Calculated properties

According to GGA-PBEsol, TaPt4 in I4/m, No. 87 has a formation energy of -0.57 eV/atom.
According to r²SCAN-L, Zr2GaSb3 in P-4m2 (remark: doubtful: it includes the strain energy of another functional's geometry) has a formation energy of -0.61 eV/atom.
At the r²SCAN level, LiGaO2 in I-42d, No. 122 shows a formation energy of -2.20 eV/atom.
At the r²SCAN+D3(BJ)+SOC level, BiIn2SbTe6 in Cm, No. 8 (remark: doubtful: it includes the strain energy of another functional's geometry) shows a formation energy of -0.27 eV/atom.
At the optB88-vdW level, LaAu5 in P4/mmm, No. 123 shows a formation energy of -0.38 eV/atom.
At the HSE level, Sr2Ni2In3Sn3 in C2, No. 5 shows a formation energy of -0.42 eV/atom.
According to GGA-PBEsol, In2PbI5Cl in P1, No. 1 has a formation energy of -0.75 eV/atom.
At the LDA level, KAgCdS2 in P2/c (remark: doubtful: it includes the strain energy of another functional's geometry) shows a formation energy of -0.68 eV/atom.